Crystal  Space group  System  Functional  Remark  Lattice thermal conductivity κ<sub>L</sub> of an individual 100 nm crystallite along the a axis [W m-1 K-1]  b-axis κ<sub>ph</sub> within one 100 nm crystallite [W m-1 K-1]  c-axis lattice thermal conductivity of a single 100 nm grain [W m-1 K-1]
ordered Ba<sub>0.5</sub>Ca<sub>0.5</sub>MgSi  P-3m1  absolute temperature 300 K  r²SCAN  metallic, and in good metals electrons carry most of the heat; the lattice part leaves out scattering by electrons, so may be too high  1.7  1.7  0.69
PbBAsO<sub>5</sub>  P3<sub>1</sub>  absolute temperature 300 K  r²SCAN  -  0.61  0.61  2.1
Mn<sub>4</sub>SiO<sub>7</sub>  P6<sub>3</sub>  absolute temperature 600 K  r2SCAN+U  -  1.5  1.5  3.2
BaGa<sub>2</sub>O<sub>3</sub>S  Imm2  absolute temperature 300 K  r²SCAN  -  1.7  1.1  1.3